DFT results

r2SCAN+rVV10 gives the reaction C2H5* + H* → C2H6(g) (recombinative desorption) at two top atoms that face each other across a trough (In-C2H5 and N-H) on otherwise adsorbate-free InN(10$\bar{1}$0) surface (1.61 nm² slab cell) a Bader charge of the reacting In atom at the transition state of 1.53 e, a Bader charge of the reacting N atom at the transition state of -1.45 e, a Bader charge of the reacting H atom at the transition state of 0.36 e and a Bader charge of the reacting C atom at the transition state of -0.37 e.